crystal, symmetry, system, method, remark, result
exchange reaction HfI4(g) + Ga(CH3)3(g) → Hf(CH3)I3(g) + Ga(CH3)2I(g), -, -, collision-limit rate theory on ωB97M-V//ωB97X-D3(BJ), "not checked against measurements; no saddle was found, and the real rate may be far lower", log₁₀ of an upper limit to the reaction efficiency per collision at 100 °C in the high-pressure limit -0.4; log₁₀ of an upper limit to the reaction efficiency per collision at 200 °C in the high-pressure limit -0.2; log₁₀ of an upper limit to the reaction efficiency per collision at 300 °C in the high-pressure limit -0.1; log₁₀ of an upper limit to the reaction efficiency per collision at 400 °C in the high-pressure limit -0.1
tungstia, "P2_1/c, No. 14", "Rh_W center, dopant-favourable growth limit, (Δμ_Rh, Δμ_W) = (-0.69, -5.96) eV with respect to the elements", r2SCAN with HSE06 band edges, not checked against measurements, formation energy at the VBM for charge state +3 1.16 eV; formation energy at the VBM for charge state +2 2.09 eV; formation energy at the VBM for charge state +1 2.63 eV; formation energy at the VBM for charge state 0 3.50 eV; formation energy at the VBM for charge state -1 4.79 eV; formation energy at the VBM for charge state -2 6.68 eV
reaction Rh(cod)(Cp)* → Rh(Cp)* + cod* on Rh(111) precovered with 7.6 CO per nm², -, "1.57 nm² cell, cod: 1,5-cyclooctadiene", r2SCAN+rVV10//rev-vdW-DF2, "the same calculation in rev-vdW-DF2 missed its lab check on clean surfaces' barriers; the barrier may be too high, as the path starts above the reactants' lowest state; any barrier to entering the layer is left out; DFT didn't follow the whole path; the slab's lower magnetic state isn't used", ETS − E(gas-phase reactant) -0.67 eV
SiH2Cl adsorbed on the silicon-terminated (112) face of tetragonal WSi2 already carrying 9.6 silicon adatoms per square nanometer, -, slab area 1.24 × 10⁻¹⁴ cm² per cell, RPBE//rev-vdW-DF2, the same calculation in rev-vdW-DF2 missed its lab check on clean surfaces; the surface itself rearranges, E_f [SiH4(g)/HCl(g)/H2(g) reference] -0.93 eV; change in E_ads with respect to the pristine surface (positive = less strongly bound) 0.27 eV
"indium zinc oxide (amorphous, 1 In per 2 Zn)", -, "O atom (bonded to 2 In and 2 Zn; 3.38 Å from the defect) at an O vacancy (charge +2; the missing O was bonded to 4 Zn; nearest metals Zn at 2.0 Å, Zn at 2.1 Å, Zn at 2.3 Å, Zn at 2.5 Å and Zn at 3.5 Å)", r²SCAN, "not checked against measurements; a learned potential made the glass; includes a lasting rearrangement of the glass; without the cell's charged background, about 0.2 eV higher per unit of positive charge; with the core hole its sign may differ", "ΔEB(O 1s, initial state) with respect to the pristine-film O average 0.42 eV; initial-state contribution to the O 1s binding energy shift, referenced to the same atom with no defect present 0.25 eV"
hafnium zirconate, "Pc, No. 7", "W_Hf-H_i associate, polar orthorhombic phase, Hf and Zr in alternate (001) planes, charge -1, spin 1, about C1 symmetry, nucleus: Hf with 7 O at 2.04 to 2.28 Å, 3.34 Å from the atom with the most spin", PBEsol on HSE06 geometries, hardly checked against measurements for such a metal; the isotropic part lacks core polarization, isotropic hyperfine coupling constant of ¹⁷⁷Hf 5.35 MHz; dipolar ¹⁷⁷Hf hyperfine coupling constant T (A∥ = a_iso + 2T) 0.31 MHz
"HfO2(-111) (monoclinic, hydroxylated, terminal OH 2.3/nm², bridging OH 2.3/nm²)", -, "band of the O-H stretch of weakly hydrogen-bonded OH bonded to two Hf (one mode per cell) at the reacting site after the step O-H* + SiH3(NSi2H6) → O-SiH3* + disilazane, computational cell 1.3 nm² in area", rev-vdW-DF2, not checked against measurements; the product may have lower forms, absolute IR intensity A per cell (E-field perpendicular to the surface) 14 km/mol
H-terminated Si(110) (apart from the reaction site), -, "those unreacted Si-H bonds that were held in place (9 per cell) around the step B2H6(g) → BH3* + BH3(g) (at two bonded surface atoms (bare Ge and bare Ge)), computational cell 1.3 nm² in area", finite-field PBEsol, not checked against measurements; each bond is taken as a local mode, "total IR int. of their str. modes (before step, out-of-plane E-field) 65 km/mol"
4H-carborundum, "P6_3mc, No. 186", "Mg_Si-Ti_Si associate, ground-state configuration in each charge state", HSE, the spin is unsure; not checked against measurements, "relaxation volume ΔV_rel of the 0 charge state 12.8 Å³; strain derivative of the formation energy in charge state 0 under tensile biaxial strain in the (001) plane -348 meV/%; strain derivative of the defect formation energy for uniaxial stress along [100] (tensile strain positive), charge state 0, minimum over defect orientations -160 meV/%; rate of change of the formation energy with uniaxial-stress tensile strain along [100], q = 0, highest value over orientations -118 meV/%"
Si2N2O, Cmc21, "Fe on Si's site, net spin 4 μB at charge 0 and 5 μB at charge -1", HSE06 + one-dimensional multiphonon theory, "from an extrapolated curve; near or past the s-wave limit, so it only shows fast capture; such values missed their lab check badly, and real capture can be far faster", "direct nonradiative multiphonon hole capture cross section at room temperature, initial charge state -1 1.1e-13 cm²; direct nonradiative multiphonon hole capture cross section at T = 150 K, initial charge state -1 2e-13 cm²; direct nonradiative multiphonon hole capture cross section at T = 450 K, initial charge state -1 8.9e-14 cm²; direct multiphonon rate coefficient for hole capture at room temperature into the defect with initial charge q = -1 8.8e-07 cm³/s; Ea of the hole-capture cross-section σp(T) around 300 K (initial charge state q = -1) -0.02 eV"
a Ga dangling bond (backed by three N) with added OH near the interface of Si3N4 on the polar faces of GaN, -, "0.6 Å into the GaN from interface 1, the Ga face, (0001), of GaN against Si3N4", HISS, "one site in one model; the site was built around H, so may be tight; a lower structure may be missing; its depth differs with its charge; not checked against measurements", "OH binding energy (positive = bound) vs. the free radical, charge state 0 before and after 4.53 eV; binding energy (bound if positive) w.r.t. the free OH radical, p-type limit with EF at the VBM of GaN 1.53 eV; passivation energy relative to a free OH radical (positive for binding), mid-gap Fermi level in GaN 3.56 eV; binding energy of OH (positive for bound) referenced to the free OH radical, EF at the conduction-band minimum of GaN 4.14 eV"
"hydroxyl-terminated α-Al2O3(0001), 15.3 bridging OH per nm²", -, "reaction O-H* + MnCp2 → O-Mn(C5H5)* + CpH (first ligand exchange), slab model with a 1.37 nm² lateral cell", RPBE//r2SCAN+rVV10, not checked against measurements, "E_ads of the unreacted molecule (negative = bound) -0.50 eV; net reaction energy including product desorption, from separated reactants to separated products 0.89 eV; reaction energy for the lowest-energy site found, between separated reactants and separated products -0.20 eV; reaction energy from separated reactants to adsorbed products, before desorption 1.01 eV; energy needed to release the adsorbed product into the gas phase -0.12 eV"